Calculated properties

Q: What does r2SCAN meta-GGA give for YTaB4 (space group P6/mmm)?
A: The ħω_p is 4.65 eV, the rms electron group velocity at E$_{F}$ is 7.77 ×10⁵ m/s, the ρ·λ is 18.5 ×10⁻¹⁶ Ω m², the plasma frequency along the direction where it is lowest is 3.68 eV, the largest principal plasma frequency is 5.06 eV and the figure of merit ρλ along the optimal transport axis is 15.7 ×10⁻¹⁶ Ω m².

Task: estimate the r2SCAN+U result for Ba2LaWO6 (space group P21/c).
Answer: C$_{11}$ 186 GPa, C$_{12}$ 118 GPa, C$_{13}$ 105 GPa, C$_{22}$ 184 GPa, C$_{23}$ 70.6 GPa and C$_{33}$ 210 GPa

Q: What does r2SCAN meta-GGA give for cubic MoZn$_{3}$ (space group Pm$\bar{3}$m, cubic)?
A: The imaginary part of the interband dielectric function at 0.5 eV is 15, the imaginary part of the interband dielectric function at 0.75 eV is 12, the imaginary part of the interband dielectric function at 1 eV is 10, the imaginary part of the interband dielectric function at 1.25 eV is 8.8, the imaginary part of the interband dielectric function at 1.5 eV is 9.1 and the imaginary part of the interband dielectric function at 2 eV is 11.

Q: What does r2SCAN meta-GGA give for SrInGa3 (space group Cmcm)?
A: The density of states at the Fermi energy is 0.29 per eV per atom.

Task: estimate the r2SCAN meta-GGA result for hexagonal Nb$_{7}$Ru$_{6}$B$_{8}$ (space group P6/m, hexagonal).
Answer: real part of the dielectric function at 633 nm 13 and optical dielectric constant (imaginary part, 633 nm) 35

Task: estimate the r2SCAN meta-GGA result for V4MoIr5 (space group P4/mmm).
Answer: imaginary part of the interband dielectric function at 0.5 eV 38, imaginary part of the interband dielectric function at 0.75 eV 33, imaginary part of the interband dielectric function at 1 eV 33, imaginary part of the interband dielectric function at 1.25 eV 28, imaginary part of the interband dielectric function at 1.5 eV 31 and imaginary part of the interband dielectric function at 2 eV 37

Task: estimate the r2SCAN meta-GGA result for orthorhombic Co$_{3}$Pt (space group Pmmm, orthorhombic).
Answer: bulk resistivity times mean free path along the axis where the product is largest 10.5 ×10⁻¹⁶ Ω m² and transport spin polarisation 44 %

Task: estimate the r2SCAN meta-GGA result for RhIr3Al4 (space group I4/mmm).
Answer: atomic volume 13.4 A^3/atom

Q: What does r2SCAN+rVV10 give for triclinic C$_{34}$H$_{32}$CoN$_{6}$O$_{6}$ (space group P$\bar{1}$, triclinic)?
A: The magnetization M is 0.04 μB/atom.

Q: What does r2SCAN+rVV10 give for triclinic C$_{8}$H$_{10}$BLiO$_{10}$ (space group P$\bar{1}$, triclinic)?
A: The calculated electronic band gap is 3.23 eV.

Q: What does r2SCAN+rVV10 give for monoclinic BiSn$_{3}$Se$_{6}$ (space group P2$_{1}$/m, monoclinic)?
A: The avg. Bader charge (Bi) is 1.12 e, the avg. Bader charge (Sn) is 1.12 e and the avg. Bader charge (Se) is -0.75 e.

Task: estimate the r2SCAN meta-GGA result for Zr3P (space group P42/n).
Answer: density of states at the Fermi energy 0.72 per eV per atom

Task: estimate the r2SCAN+rVV10 result for cubic Li$_{6}$CdI$_{8}$ (space group Fm$\bar{3}$m, cubic).
Answer: energy above hull (E$_{hull}$) 2 meV atom⁻¹, cohesive energy of the solid 2.74 eV/atom, calculated density 4.54 g/cc and formation energy with SOC -1.218 eV/atom

Task: estimate the r2SCAN meta-GGA result for rhombohedral LaPdAgAu (space group R3m, rhombohedral).
Answer: small-sphere absorption in water over the 400–700 nm range 21 μm²/μm³ and small-sphere absorption in water over the 700–1350 nm range 5.6 μm²/μm³

Q: What does r2SCAN meta-GGA give for cubic VMnCoGa (space group P$\bar{4}$3m, cubic)?
A: The zz component of the V electric-field-gradient tensor in its principal axis system is -0.45 ×10²¹ V/m², the V quadrupolar asymmetry parameter η$_{Q}$ is 0.00, the abs(C$_{Q}$) for V is 0.570 MHz, the maximum vanadium nuclear quadrupole resonance (NQR) frequency is 0.122 MHz, the zz component of the Ga electric-field-gradient tensor in its principal axis system is -0.35 ×10²¹ V/m² and the Ga quadrupolar asymmetry parameter η$_{Q}$ is 0.00.

Q: What does r2SCAN meta-GGA give for tetragonal MnRh$_{4}$Zn$_{2}$Ge (space group P4/mmm, tetragonal)?
A: The density of states at the Fermi energy is 0.43 per eV per atom.

Q: What does r2SCAN+rVV10 give for monoclinic Cs$_{2}$AmS$_{3}$ (space group C2/m, monoclinic)?
A: The bandgap calculated with spin–orbit coupling (SOC) is 0.00 eV.

Task: estimate the r2SCAN meta-GGA result for Ca2Pd3Sn (space group R-3m).
Answer: unscreened intraband plasma energy 4.00 eV, minimum unscreened plasma energy over polarizations 3.38 eV, lowest bulk plasmon energy 8.53 eV, plasmonic figure of merit −ε′/ε″ at 633 nm 0.80, fraction of incident sunlight absorbed by an opaque specimen 36 % and daylight transmission at 10 nm thickness 38 %

Q: What does r2SCAN with spin–orbit coupling give for Sr2MnPt3Ge4 (space group P-4m2)?
A: The magnetocrystalline anisotropy constant is 0.52 MJ/m³, the magnetic anisotropy ΔE is 0.64 meV per magnetic atom, the magnetocrystalline anisotropy field μ₀H_A is 6.0 T, the magnetic hardness parameter √(K/(μ₀M_s²)) is 3.71, the theoretical maximum energy product is 9 kJ/m³ and the μ₀M_spin is 0.22 T.

Q: What does r2SCAN meta-GGA give for monoclinic Sc$_{6}$AuP$_{2}$Se$_{3}$ (space group C2/m, monoclinic)?
A: The 450 nm reflectance is 30 %, the 550 nm reflectance is 27 %, the 633 nm reflectance is 32 % and the 650 nm reflectance is 34 %.

Q: What does r2SCAN meta-GGA give for tetragonal Rb$_{2}$LaGaO$_{4}$ (space group I$\bar{4}$, tetragonal)?
A: The calculated smallest valence-to-conduction band separation at the same k-point is 3.71 eV.

Task: estimate the r2SCAN meta-GGA result for monoclinic Na$_{2}$GdIO$_{6}$ (space group P2$_{1}$/c, monoclinic).
Answer: DOS effective mass m$_{d}$* of the conduction band 1.2 mₑ, effective density of states for electrons at T = 300 K 3.3e+19 cm⁻³, gap to the next-higher conduction band in the same spin channel 0.06 eV, effective mass (holes) 4.4 mₑ, hole DOS effective mass 8.0 mₑ and 300 K effective density of valence-band states N$_{V}$ 5.6e+20 cm⁻³

Q: What does r2SCAN meta-GGA give for Y2Pt3Al5 (space group Cmc21)?
A: The bulk resistivity times mean free path along the axis where the product is largest is 77.6 ×10⁻¹⁶ Ω m².

Q: What does r2SCAN meta-GGA give for tetragonal YAuGa$_{3}$ (space group I4mm, tetragonal)?
A: The N(E$_{F}$) including spin-orbit coupling is 0.18 per eV per atom.